First-principles data

Q: What does RPBE give for Mo at the Σ3 (111)[1-10] symmetric tilt grain boundary in fcc Ir (one solute atom per 0.77 nm²) (remark: only its sign in r2SCAN was checked against measurements)?
A: The solute-induced change in the work of separation per solute atom in the Rice-Wang model, lowest-energy site on either fracture surface (negative = embrittling) is -0.23 eV.

Task: estimate the rev-vdW-DF2 result for MoO$_2$Br$_2$* dissociation to MoOBr$_2$* + O* on CO/Mo(321) with 7.2 CO species/nm² (cell cross-section 1.11 nm^2) (remark: this method missed its lab check on clean surfaces' barriers; the layer rearranges into a higher form than its reference, and a lower one may exist; it may split as it lands).
Answer: reaction barrier measured from the adsorbed reactant 0.57 eV